Computed values

| Formula | Symmetry | Case | measured | Theory | Remark | Result |
|---|---|---|---|---|---|---|
| Fe2AsI | No. 99 | two-dimensional (2D) nanosheet, 2-layer-thick film | - | PBE+D3(BJ) | doubtful | height difference Δz between the highest and lowest atoms 9.822 Å; average spacing between neighboring layers 6.147 Å |
| rhombohedral Al4C3 | - | -1.5% biaxial strain in the (0001) plane | unstrained Al4C3 (D7_1, R-3m): a = 3.338, c = 25.117 Å | PBEsol | - | a-axis lattice constant 3.289 Å; cell length c 25.14 Å |
| ordered Mg0.75Zn0.25Se | No. 166 | neutral Mg-on-Zn antisite defect (Mg_Zn), 32-atom cell, μi = μi(pure element) | - | PBEsol | - | E_form -1.8 eV |
| Be2Si2As3P | Pm | - | - | rVV10 | - | computed band gap 0.0 eV |
| Zr3TiO8 | Fmm2 | N substituting for O (3-fold site), 1 in 16 | - | r²SCAN | doubtful | highest spin moment of any atom 0.567 μ_B |
| CaMnCoP2 | I-4m2 | neutral Mn vacancy, 25-atom cell | - | PBEsol | - | average outward breathing displacement of the defect's nearest neighbours -0.072 Å; maximum change in position of a host atom 0.099 Å |
| TiH2 | - | film, in (101) orientation,, approx. thickness 8 Å, Cl instead of the outermost H | - | PBE | - | D(E) averaged from about 0.2 eV below to about 0.2 eV above EF 0.424 states/eV per atom |
| InAl2P3(100) | No. 36 | slab thickness = 12.0 Å | - | HSE06@PBE | - | computed band gap 2.5 eV |
| ordered Nb3Al0.5In0.5 | No. 200 | - | - | PBE | - | cell volume per atom 18 Å³ per atom |
| YSc2AlN4 | No. 47 | - | - | LDA | - | crystal density 4.902 g cm⁻³; average distance from each atom to its closest neighbor 2.157 Å; a-axis lattice constant 3.114 Å; unit-cell parameter b 4.558 Å; cell length c 6.248 Å; average distance between Sc and its 6 nearest neighbours 2.231 Å |
| ordered GaTe0.5Se0.5 | No. 187 | - | - | PBE+D3(BJ) | - | computed E_gap (HOMO-LUMO) 0.167 eV |
| HfPtSSe3 | No. 8 | two-dimensional (2D) nanosheet, 2-layer-thick film | - | HSEsol | - | computed band gap 1.1 eV |
| InGa2Se2S | - | two-dimensional (2D) nanosheet | - | r²SCAN | - | EA 3.8 eV |
| SnSi3 | P-4m2 | neutral O interstitial, 32-atom cell | - | PBEsol | - | maximum change in position of a host atom 0.489 Å |
| SnO2 | I4/m | - | SnO2 (tetragonal, P42/mnm): band gap 3.6 eV | PBEsol+D3(BJ) | - | computed direct band gap 1.981 eV |
| Cs2PtBr6 | - | film, in (110) orientation,, slab thickness of about 8 Å, indexed in the ordered cell, Br atoms nearest the surface replaced with I | - | TPSS | - | ionization energy 5.8 eV |
| Ni3Al4(001) | No. 12 | slab thickness = 13.7 Å | - | WC | doubtful: it includes the strain energy of another functional's geometry | surface energy per unit area 1.6 J m⁻² |
| In4AlGaP3As3 | No. 8 | - | - | PET-OMat-S (machine-learned potential) | - | longitudinal wave velocity of the polycrystalline aggregate 4.602 km/s; shear sound speed (polycrystalline) 2.579 km/s; Debye temperature from elastic constants 288.5 K |
| LaY2LuO6(11-20) | No. 156 | slab thickness = 7.4 Å | - | r²SCAN | - | computed band gap 3.2 eV |
| NaH2As3O9 | No. 2 | neutral As vacancy defect (Vac_As) (site 1 of 3), 30 atoms per supercell | - | PBEsol | - | average outward breathing displacement of the defect's nearest neighbours -0.428 Å; maximum change in position of a host atom 1.599 Å |
| SnSeS(110) | No. 74 | slab thickness = 13.5 Å | - | HSE06@PBE | - | ionization energy 6.4 eV |
| La2CeIr9 | R3m | - | - | PBEsol | - | energy relative to the composition-weighted average of LaIr3 and CeIr3 in their R-3m forms 2.695 meV atom⁻¹ |
| AuCuSn2 | No. 44 | - | - | MACE-MPA-0 (machine-learned potential) | - | cell volume per atom 22 Å³ per atom |
| Ga4Sc3AlP8 | Fmm2 | - | - | PBEsol | - | CBM effective mass 0.73 m0 |
| CdMnBr2Cl2 | - | two-dimensional (2D) nanosheet | - | PBE+U | - | hole conductivity effective mass (directional harmonic mean) 1.593 m0; highest spin moment of any atom 4.591 μ_B |
| alpha-Si3N4 | P31c | S substituting for N (site 2 of 4), 1 in 16 | - | TPSS | - | net spin magnetisation per cell 0.938 μ_B; highest spin moment of any atom 0.043 μ_B |
| ZnSnBi2 | R3m | neutral Bi vacancy (next to 3 Sn and 1 Zn), 28-atom cell | - | WC | - | D(E) averaged from about 0.4 eV below to about 0.4 eV above EF 0.387 states/eV per atom |
| K3P(10-10) | No. 194 | slab thickness = 9.9 Å | - | PBEsol | doubtful: it includes the strain energy of another functional's geometry | surface energy per unit area 0.4 J m⁻² |
| CoPtNi | Imm2 | (010) surface, 3.6 Å film | - | PBEsol | - | surface energy per unit area 2.6 J m⁻² |
| Mo6SbS8 | No. 148 | - | - | PBE | doubtful | D(E) averaged from about 0.4 eV below to about 0.4 eV above EF 0.385 states/eV per atom |
| ZnSe | - | neutral H in an interstitial position (H_i), 32 atoms per supercell | - | RPBE | - | net spin magnetisation per cell 0.926 μ_B; highest spin moment of any atom 0.340 μ_B |
| Na6SbBi | P-6m2 | (11-20) surface, 5.4 Å film | - | HSE06 | - | computed direct band gap 0.801 eV |